Computed values

Compound & Space group & Case & Method & Remark & Energy of formation [eV] \\
\hline
orthorhombic La$_{3}$O$_{7}$Sb & Cmcm, #63 & $\mathrm{H_{i}}^{0}$ center, 44-atom cell, from the pure elements & GAM & doubtful: it includes the strain energy of another functional's geometry & 1.61 \\